amorphous-phase GeO₂, reaction Ge-O + H2 → Ge-H + H-O of one molecule with one Ge-O bond, at one 1.77 Å bond picked for a low transition state and for a low product, with the attacked Ge bonded to 4 O, and the leaving O to 2 Ge at an angle of 114° to the bond, with the molecule beside it, before it reacts by r2SCAN+rVV10 (remark: a learned potential made the glass) → distance from the attacked Ge to the leaving O 1.78 Å, distance from the attacked Ge to the molecule's attacking H 2.86 Å, distance from the molecule's attacking H to the transferred H 0.75 Å, distance from the leaving O to the transferred H 2.38 Å